When the reaction MoH(Cp)* → Mo(Cp)* + H* on Si-terminated Mo5Si3(110) is calculated with optB88-vdW//rev-vdW-DF2 (remark: this method puts whole depositions too far uphill), the energy of reaction with all species adsorbed separately is -0.09 eV.

When the reaction O-H* + O-Ti(OtBu)3* → (O)2Ti(OtBu)2* + tBuOH (later ligand exchange; following O-H* + Ti(OtBu)4 → O-Ti(OtBu)3* + tBuOH; the grafted Ti is bonded to one O and one OH of the surface) on hydroxylated anatase TiO₂(001) with 4.7 terminal OH/nm² (in-plane supercell area 1.28 nm²) is calculated with ωB97M-V//r2SCAN+rVV10 (remark: not checked against measurements), the reaction energy including product desorption is 1.53 eV, the energy change of reaction to the separated products at the most favorable site identified is 0.62 eV, the E_rxn, adsorbed final state, no desorption is 0.13 eV and the product desorption energy is 1.40 eV.

When the surface reaction AlH(CH₃)Cl* → Al(CH₃)Cl* + H* over η2-CuAl(001) (Al/Cu termination, b < c < a setting) is calculated with r2SCAN+rVV10//rev-vdW-DF2 (remark: this method puts whole depositions too far uphill), the energy of reaction with all species adsorbed separately is 0.48 eV.

We ran rev-vdW-DF2//r2SCAN+rVV10 on the etch step (*Ge)2GeBr2 + Br(g) → (*Ge)GeBr3 + *Ge• (Br• breaking the Ge-Ge back bond; once the site has reacted with 1 HBr) on (111) surface of germanium with one H atop every top-layer Ge atom (1.25 nm² slab cell) (remark: not checked against measurements; its electronic state is in doubt; without the halogen atom's spin-orbit coupling) and found that its reaction energy relative to the separated reactants is -1.56 eV.

We ran r2SCAN+rVV10//rev-vdW-DF2 on the reaction AlH(Cp)* → Al(Cp)* + H* on Al-terminated NiAl(100) (remark: this method puts whole depositions too far uphill; an adsorbate's ring lies on the surface, and has nearly left its metal) and found that its energy of reaction with all species adsorbed separately is 0.11 eV.

When the reaction N-H* + TiI4 → N-TiI3* + HI (first ligand exchange) on TiN(111), with a full layer of NH in the places of the next N (in-plane supercell area 0.93 nm²) is calculated with rev-vdW-DF2//r2SCAN+rVV10 (remark: not checked against measurements), the reaction energy from separated reactants to separated products is -0.42 eV and the reaction energy ΔE, separated reactants → separated products, at the most favorable site found is -1.10 eV.

When the elementary step *Hf(NH)Br → *Hf(HBr)N on the Hf/N-terminated (100) surface of HfN is calculated with r2SCAN+rVV10//rev-vdW-DF2 (remark: this method puts whole depositions too far uphill), the energy of reaction with all species adsorbed separately is 3.62 eV.

We ran rev-vdW-DF2 on the reaction CHC(O)CCO* → CHC(C)O* + CO* on Ir(100) (remark: not checked against measurements) and found that its energy of reaction with all species adsorbed separately is -0.79 eV.

When the Cl-transfer step from adsorbed BCl₂ to the Rh(100) surface, BCl₂* → BCl* + Cl* is calculated with optB88-vdW//rev-vdW-DF2 (remark: not checked against measurements), the energy of reaction with all species adsorbed separately is -1.14 eV.

We ran optB88-vdW//rev-vdW-DF2 on the reaction SiHCl3* → SiHCl2* + Cl* on Si-terminated tetragonal MoSi2(112) precovered with 19.4 Mo per nm² (1.24 nm² cell) (remark: not checked against measurements; an adsorbed state may be short-lived; it may split as it lands; the surface itself rearranges; the layer rearranges into a lower form than its reference; a pose with a barely broken bond is lower) and found that its energy of reaction with all species adsorbed separately is -3.24 eV.

We ran ωB97M-V//r2SCAN+rVV10 on the reaction C2H5* + H* → C2H6(g) (recombinative desorption) at two bonded surface atoms (Al-C2H5 and As-H) on otherwise clean AlAs(110) (1.36 nm² cell) (remark: not checked against measurements) and found that its reaction energy including product desorption is 0.08 eV, its E_rxn, adsorbed final state, no desorption is -0.29 eV and its product desorption energy is 0.37 eV.

We ran r2SCAN+rVV10//rev-vdW-DF2 on the reaction HCHO* → CH2* + O* on Ru(0001) precovered with 0.6 cymene per nm² (1.59 nm² cell, cymene: p-cymene) (remark: not checked against measurements) and found that its energy of reaction with all species adsorbed separately is -1.28 eV.

When the etch step HF(g) → F (on 1 La) + H (on 1 O) (HF splitting its H-F bond, starting over La and O) on h-La₂O₃(0001), bare (A_cell = 1.20 nm²) is calculated with HSE06-D3(BJ)//r2SCAN+rVV10 (remark: not checked against measurements), the product energy relative to the separated reactants is -1.47 eV.

We ran RPBE//rev-vdW-DF2 on the elementary step Al(CH₃CH(CH₂)CH₃)2* + ZrI₄* → Al(CH₃CH(CH₂)CH₃)2I* + ZrI₃* over the Al-terminated D023 ZrAl₃(110) slab (remark: this method puts whole depositions too far uphill) and found that its energy of reaction with all species adsorbed separately is 0.24 eV.

When the reaction In-O-H* + TiCl4 → In-O-TiCl3* + HCl (next cycle's ligand exchange; following O-H* + InMe3 → O-InMe2* + CH4 and then O-InMe2* + H2O → O-InMe(OH)* + CH4 and then O-InMe(OH)* + H2O → O-In(OH)2* + CH4; the grafted In is bonded to one O and one OH of the surface) on SiO₂(101) (α-cristobalite, 4.9 single silanols/nm²) (A_cell = 1.63 nm²) is calculated with rev-vdW-DF2//r2SCAN+rVV10 (remark: not checked against measurements; other bonds change too; the starting surface has a lower form), the reaction energy from separated reactants to separated products is -0.38 eV, the ΔE (separated reactants → adsorbed products, before desorption) is -0.68 eV and the gaseous product desorption energy is 0.30 eV.

We ran rev-vdW-DF2 on the surface reaction Al(CH₃)₃* + RuF₅* ⟶ Al(CH₃)₃F* + RuF₄* on the Al/Ru-terminated RuAl(110) slab (remark: this method puts whole depositions too far uphill; a bond is so stretched that an adsorbate may be little more than its pieces) and found that its energy of reaction with all species adsorbed separately is -0.89 eV.

When the step in which adsorbed BH₃ and adsorbed I react to give adsorbed BH₂ and adsorbed HI on Cu(111) is calculated with rev-vdW-DF2 (remark: not checked against measurements), the energy of reaction with all species adsorbed separately is 2.05 eV.

When the reaction CH3NC(CH)N* → CH3NCCH* + N* on Al/Cu-terminated θ-CuAl2(101) is calculated with rev-vdW-DF2 (remark: not checked against measurements; the surface itself rearranges), the energy of reaction with all species adsorbed separately is 0.53 eV.

We ran RPBE//rev-vdW-DF2 on the HfSi(210) surface reaction SiI₂CH₃* → SiICH₃* + I* (Si-terminated slab, cell edges b < c < a) (remark: not checked against measurements) and found that its energy of reaction with all species adsorbed separately is -0.26 eV.

We ran RPBE//rev-vdW-DF2 on the reaction Ni(iPr-amd)2* + H* → Ni(iPr-amd)* + HiPr-amd* on Al-terminated Ni2Al3(10-11) (HiPr-amd: N,N'-diisopropylacetamidine, iPr-amd: N,N'-diisopropylacetamidinate) (remark: this method puts whole depositions too far uphill) and found that its energy of reaction with all species adsorbed separately is -0.92 eV.

We ran PBE0-D3(BJ) on r2SCAN+rVV10 geometries on the reaction Zn-O + H2 → Zn-H + H-O of one molecule with one Zn-O bond in amorphous phase of Zn₂SiO₄ (at one 3.4 Å bond chosen for a low-lying TS, where the attacked Zn has 3 O neighbors and the leaving O has 1 Si and 1 Zn, at 107° and 120° to the bond) (remark: the same calculation in r2SCAN+rVV10 missed its lab check on reaction energies; a learned potential made the glass; other bonds change too; the search is unsure in glasses with a metal; reducing the cations instead may be far more favourable; the attacked bond doesn't fully break; counted from a lower form of the glass) and found that its reaction energy ΔE referenced to the isolated molecule and the bare glass, negative if favorable is -0.23 eV.

When the reaction GaCl3(g) → GaCl2* + Cl* (dissociative adsorption; GaCl2 goes to the P atom and Cl to the In atom) at two bonded surface atoms (bare In and bare P) on clean (2×2)-reconstructed InP(111)A surface (in-plane supercell area 1.80 nm²) is calculated with RPBE//r2SCAN+rVV10 (remark: not checked against measurements; other bonds change too), the reaction energy from separated reactants to product is -1.82 eV.

We ran rev-vdW-DF2 on r2SCAN+rVV10 geometries on the reaction Zr-O + CH3OH → Zr-OCH3 + H-O of one molecule with one Zr-O bond in amorphous phase of ZrO₂ (avg. over 3 typical bond sites) (remark: the same calculation in r2SCAN+rVV10 missed its lab check on reaction energies; a learned potential made the glass; the search is unsure in glasses with a metal; many such bonds gave no path; at some sites the attacked bond doesn't fully break) and found that its reaction energy ΔE referenced to the isolated molecule and the bare glass, negative if favorable is 2.39 eV.

When the Ti(CH₃CH(CH₃)O)4* → Ti(CH₃CH(CH₃)O)3* + CH₃CH(CH₃)O* step on a Ti₅Si₃(0001) slab with Si/Ti termination is calculated with RPBE//rev-vdW-DF2 (remark: this method puts whole depositions too far uphill; the program warned about an electronic state), the energy of reaction with all species adsorbed separately is -1.23 eV.